Computed values

Calculations on In-substituted AlN in the layered hexagonal phase, kept flat, with In at 16.7% cation-site occupancy (lattice-matched in plane to wurtzite (0001), biaxially strained by +1%, one SQS supercell (Al40In8N48)) with PBEsol (remark: not checked against measurements) yield an energy relative to the wurtzite film of 402.7 meV per formula unit.
With RPBE//r2SCAN+rVV10, we obtain for the reaction Hf(NMe2)4 → C8H23HfN4* + H* (by C-H scission, on the surface's metal atoms; Hf(NMe2)4 = tetrakis(dimethylamido)hafnium) on W(110) with a (2×1) overlayer of 0.5 ML O in threefold hollow sites (1.13 nm² supercell) (remark: r2SCAN+rVV10 missed its lab check on barriers) an ETS − E(separated reactants) of 1.19 eV.